Calculated properties

Crystal  System  Functional  Remark  Additional specific resistance due to the solute [fΩ m²]  Area-normalized resistance [fΩ m²]  1 − T̄ (T̄ = mean electron transmission probability) [%]  Area-normalized Landauer conductance [×10¹⁵ S/m²]
Sn substituting for Al at the Σ3 (111)[1-10] symmetric tilt grain boundary in CsCl-type RuAl  3.24 solute atoms per nm²  PBEsol + Landauer transport  the same calculation in r2SCAN missed its lab check on pure metals' clean boundaries; may not be converged  -0.41  1.08  60.0  0.5539
Cu-substituted Σ5 (210)[001] STGB (Ni site) of CsCl-type NiAl  with 1.36 solute atoms per square nanometre  LAK + Landauer transport  the same calculation in r2SCAN missed its lab check on pure metals' clean boundaries; may not be converged  0.031  0.882  47.2  0.5353
Zn at the Σ9 (114)[1-10] symmetric tilt boundary in body-centred cubic W  substitutional at W site, 1.17 solute atoms/nm²  r2SCAN + Landauer transport  this method missed its lab check on pure metals' clean boundaries; may not be converged  0.030  1.35  54.0  0.4002
Mg at the Σ9 (114)[1-10] symmetric tilt grain boundary in fcc Ir  substitutional at Ir site, 3.19 solute atoms/nm²  r2SCAN + Landauer transport  this method missed its lab check on pure metals' clean boundaries; a lower structure may exist; may not be converged  0.313  0.863  63.9  0.7403
tin at a coherent Σ3 (111)[1-10] twin boundary in face-centered cubic rhodium  substitutional at Rh site, 5.33 solute atoms/nm²  r2SCAN + Landauer transport  this method missed its lab check on pure metals' clean boundaries; the solute hardly binds there; the solute's site lies off the boundary plane; may not be converged  0.309  0.383  46.0  1.201
Ru on the Ni site at the (101) twin boundary in MnP-type NiSi  with 0.99 solute atoms per square nanometre  PBEsol + Landauer transport  the same calculation in r2SCAN missed its lab check on pure metals' clean boundaries; a lower structure may exist; the solute hardly binds there; the solute's site lies off the boundary plane; may not be converged  0.37  1.97  55.5  0.2814
Al on the Si site at the Σ3 (112)[1-10] symmetric tilt GB in CaF₂-type CoSi2  with 0.96 solute atoms per square nanometre  LAK + Landauer transport  the same calculation in r2SCAN missed its lab check on pure metals' clean boundaries; may not be converged  0.080  1.89  60.3  0.3197
Mg at the Σ5 (210)[001] symmetric tilt grain boundary in fcc Al  substituting for Al, 5.61 solute atoms per nm²  PBEsol + Landauer transport  the same calculation in r2SCAN missed its lab check on pure metals' clean boundaries; may not be converged  0.245  0.631  48.5  0.7692
Mo substituting for Cu at the (112)[1-10] symmetric tilt grain boundary in θ-CuAl2  1.21 solute atoms per nm²  LAK + Landauer transport  the same calculation in r2SCAN missed its lab check on pure metals' clean boundaries; may include another fault beside the boundary; a lower structure may exist; may not be converged  0.323  0.936  47.7  0.5097
Zn-decorated Σ7(321)/[-111] STGB in fcc-Cu  substitutional at Cu site, 4.18 solute atoms/nm²  PBEsol + Landauer transport  the same calculation in r2SCAN missed its lab check on pure metals' clean boundaries; may not be converged  -0.025  0.130  13.0  0.9970
Ru_Al at the Σ3 (112)[1-10] STGB in L1₂ Al3Sc  with 0.61 solute atoms per square nanometre  LAK + Landauer transport  the same calculation in r2SCAN missed its lab check on pure metals' clean boundaries; may not be converged  0.23  2.01  53.0  0.2641
Ag impurity at the hcp Ru (11-23)[1-100] symmetric tilt GB  substitutional at Ru site, 1.21 solute atoms/nm²  PBEsol + Landauer transport  the same calculation in r2SCAN missed its lab check on pure metals' clean boundaries; may not be converged  0.020  0.668  53.6  0.8027